Simulation summary

| Formula | Symmetry | System | Theory | Result |
|---|---|---|---|---|
| titanium beryllium nitride Ti4BeN2 | Cmcm | (130) slab | DFT-r2SCAN | surface energy 2.1 J/m² |
| yttrium indium nitride Y7In3N2 | I4/mmm | - | r2SCAN+rVV10 | theoretical band gap 0.0 eV |
| LiZnAs | P4/nmm | - | DFT-r2SCAN | energy of formation -0.6 eV per atom |
| bismuth gold molybdenum oxide BiAuMo2O8 | C2/m | (11-1) slab | r2SCAN+rVV10 | semilocal ionisation energy 7.32 eV; semilocal electron affinity 5.28 eV |
| Ga2GeN4Zn | Pmn21 | - | the study of doping limits (r2SCAN, against HSE06's band edges) | p-type doping limit above the valence-band top 1.79 eV; n-type doping limit below the conduction-band bottom 0.46 eV |
| intermetallic Li4RhIn | P21/m | - | DFT-r2SCAN | energy of formation -0.3 eV per atom |
| cesium barium iodide Cs4BaI6 | R-3c | - | DFT-r2SCAN | shear modulus 5 GPa; Young's modulus 13 GPa |
| luzonite-type In3GaAs4 | P-43m | C on As's site | derived from HSE06, and from a hydrogen-like model (on r2SCAN+rVV10's band mass), and from the study of a defect (r2SCAN+rVV10, against HSE06's band edges) | formation energy of ionised C at the valence-band top 2.68 eV |